First-principles data

| crystal | symmetry | system | theory | remark | result |
|---|---|---|---|---|---|
| niobium nitride (Nb₄N₃) | I4/mmm, #139 | diffusion of interstitial Fe | r2SCAN | - | iron Bader net charge in the minimum-energy state -1.16 e; Fe magnetic moment in the lowest-energy configuration 0 Bohr magnetons; relaxation volume Ω_rel of the lowest-energy state 11.1 Å3; closest Fe-Nb contact in the lowest-energy structure 2.20 Å |
| gas-phase protolysis Ni(CH2CHCH2)Cp + CH3SH → Ni(CH2CHCH2)(CH3S) + CpH | - | - | transition-state theory with Eckart tunneling on ωB97M-V//ωB97X-D3(BJ) | this method missed its lab check on rates; part of the path wasn't followed, so the barrier may be higher | base-10 logarithm of the limiting high-pressure rate constant k∞ in cm³ molecule⁻¹ s⁻¹ at 100 °C -24.2; base-10 logarithm of the limiting high-pressure rate constant k∞ in cm³ molecule⁻¹ s⁻¹ at 200 °C -22.1; base-10 logarithm of the limiting high-pressure rate constant k∞ in cm³ molecule⁻¹ s⁻¹ at 300 °C -20.8; base-10 logarithm of the limiting high-pressure rate constant k∞ in cm³ molecule⁻¹ s⁻¹ at 400 °C -19.8 |
| wurtzite Al₀.₆₇Sc₀.₃₃N(0001) film sandwiched between two Pt(111) electrodes under short-circuit boundary conditions | - | 8 cation planes thick, ordered alloy with zigzag chains of the rarer cation, fcc Pt strained to fit the film, abrupt single-domain model, polarized from bottom to top, with one added H atom in the layer of cation plane 2 from the bottom, one per 55 Å², neutral cell | spin-polarized r²SCAN+rVV10 on geometries relaxed without spin | not checked against measurements | added-H formation energy with H₂ at 0 K as reference, no corrections 0.25 eV |
| BN | F-43m, #216 | lattice B atom given an initial recoil energy, bonded to 4 N, 184-atom cell at 0 K, kicked about 3° off [111], 3° from pointing at a bonded neighbour, on a line that passes 0.1 Å from the N atom 1.6 Å ahead, one trajectory after a recoil of 39.1 eV | RPBE on r²SCAN geometries | not checked against measurements | highest potential energy of any trajectory frame, referenced to the ideal crystal 28.90 eV |
| intermetallic Ni₂Al₃ | P-3m1, #164 | freestanding 0.76 nm thick membrane with (10-10) surface orientation, made, 7 atomic layers, both faces Al-terminated, 300 K, current along [1-210] | r2SCAN | not checked against measurements | G_ball/W (ΔEF = -0.2 eV) 3.82 G₀/nm; G_ball/W (ΔEF = -0.1 eV) 3.80 G₀/nm; G_ball/W (ΔEF = +0.1 eV) 4.24 G₀/nm; G_ball/W (ΔEF = +0.2 eV) 4.94 G₀/nm |
| Mg/Rh(100) (single adatom) | - | - | r²SCAN+rVV10 | the program warned about an electronic state | adatom–Rh bond length (shortest) at the lowest-barrier diffusion transition state 2.50 Å; zTS − z_top(clean) for the lowest-barrier hop 2.06 Å; Bader partial charge at the lowest-barrier hop's transition state 1.23 e; adatom spin moment magnitude (Hirshfeld) at the lowest-barrier hopping saddle point 0.00 Bohr magnetons |
| amorphous gallium zinc oxide with an atomic Ga:Zn ratio of 1:2 | - | O atom (bonded to 3 Ga; 2.76 Å from the defect) at interstitial H (charge +1; as a hydroxyl; nearest metals Ga at 2.4 Å, Zn at 2.5 Å, Zn at 2.6 Å, Zn at 2.8 Å and Ga at 2.9 Å) | r2SCAN | such values missed their lab check; a learned potential made the glass; includes a lasting rearrangement of the glass | oxygen-17 quadrupolar coupling C_Q 5.60 MHz; quadrupolar asymmetry parameter ηQ 0.20 |
| a single H adatom on monolayer 1T-PtS2 | - | - | transition-state theory on rev-vdW-DF2 | the same calculation in r2SCAN+rVV10 missed its lab check on barriers; the prefactor is assumed, and may be tenfold off | per-path rate constant for hopping in the lowest-barrier direction at 25 °C 590 s⁻¹; per-path rate constant for hopping in the lowest-barrier direction at 100 °C 76000 s⁻¹; per-path rate constant for hopping in the lowest-barrier direction at 250 °C 2.1e+07 s⁻¹; per-path rate constant for hopping in the lowest-barrier direction at 400 °C 5.1e+08 s⁻¹ |
| α-cristobalite SiO₂(101) slab bearing 4.9 single silanols (≡Si-OH) per square nanometer of surface | - | band of the bend of OH bonded to Si (mixed with the Si-O stretch of OH bonded to Si; motion of the slab's own bonds; the lower in wavenumber of 2 such; 4 modes per cell) at the reacting site after the step O-MoOCl3* + H2O → O-MoOCl2(OH)* + HCl (earlier: MoOCl4 binds at O-H and loses Cl as HCl), 1.6 nm² cell | PBEsol | not checked against measurements; the product may have lower forms; rough, from few k-points | integrated IR absorption intensity per cell, summed over both in-plane polarisations 270 km/mol |
| oxygen vacancy (V_O) in amorphous indium zinc oxide with In:Zn = 5:1 | - | 174-atom sample no. 7 | DD-PBE0 + transition-state theory with r²SCAN prefactors | a learned potential made the glass; not checked against measurements; corrected for the glass's own relaxation | log10(D [cm²/s]) (q = +2, T = 100 °C) -13.3; log10(D [cm²/s]) (q = +2, T = 200 °C) -10.7; log10(D [cm²/s]) (q = +2, T = 300 °C) -9.1; log10(D [cm²/s]) (q = +2, T = 400 °C) -7.9 |
| monoclinic ZrO2 | P21/c | C on O's site next to Si on Zr's site, charge +3, spin 1/2, on the O site with 3 Zr at a mean 2.09 Å, about C1 symmetry, nucleus: C with 2 O at 1.33 to 1.37 Å, 1 Si at 1.85 Å and 1 Zr at 2.73 Å, part of the defect and with the most spin | PBEsol on HSE06 geometries | - | A_iso(¹³C) 74.9 MHz; ¹³C anisotropic hyperfine parameter b (A∥ = a + 2b) 45.3 MHz; net spin within the atom's Voronoi cell 0.478 electrons |
| reaction WH2Cp2(g) + 10 O2(g) → W(s) + 10 CO2(g) + 6 H2(g) | - | - | optB88-vdW//rev-vdW-DF2 | this method missed its lab check, putting depositions too far uphill | ΔE_elec of reaction -41.13 eV; ΔG at 200 °C with each gas at 1 bar -44.38 eV; ΔG at 300 °C with each gas at 1 bar -44.94 eV; ΔG at 400 °C with each gas at 1 bar -45.51 eV |